Simulation summary

kesterite Cu2ZnSnSe4 was studied in r2SCAN+rVV10, where its mass density equals 5.72 g/cm³, its energy relative to the most stable decomposition products equals 8 meV per atom and its cohesion energy equals 3.49 eV/atom. Measurements on it find a density of 5.67 g/cm³.

Within r2SCAN meta-GGA, the (102) surface of Mn3Fe in Pmmm is found to have a work function Φ of 4.29 eV.

Sn2Te5 in C2/m was studied in HSE06 hybrid DFT, where its calculated direct band gap equals 0.81 eV.

the Pr-Ni-Sn compound PrNi2Sn2 in I4/mmm was studied in r2SCAN+rVV10, with independent particles, where its imaginary refractive index k of the film at 248 nm equals 2.58 and its n (film, λ = 248 nm) equals 2.26.

BaCa3La2Sb2O12 in P1 was studied in r2SCANh (remark: without LO-TO splitting), where its highest optical phonon frequency at Γ equals 702 cm⁻¹.

Within PBE0, Ba3BP3O12 in Ibca is found to have a high-frequency dielectric constant of 2.59, a min ω_opt(Γ) of 28 cm⁻¹ and an ω_max(Γ) with LO–TO splitting of 1210 cm⁻¹.

the indium tantalum oxide In3TaO7 in P-1 was studied in HSE06 hybrid DFT, where its cell volume per atom equals 12.3 Å^3/atom.

Within Boltzmann equation in r2SCAN, Cu2ZnSiTe2Se2 in P1 (temperature: 300) is found to have a r2SCAN direction-averaged lattice thermal conductivity κL at 300 K of 5.5 W/(m·K), a minimum over directions of the lattice thermal conductivity κl at 300 K from r2SCAN Boltzmann transport of 5.28 W/(m·K), a highest-to-lowest directional ratio of lattice thermal conductivity κl at 300 K obtained by solving the BTE with r2SCAN force constants of 1.09, a r2SCAN Boltzmann-equation mean phonon linewidth relative to frequency at 300 K of 1.79 % and an off-diagonal fraction κOD/κL at 300 K (BTE, r2SCAN) of 1.62 %.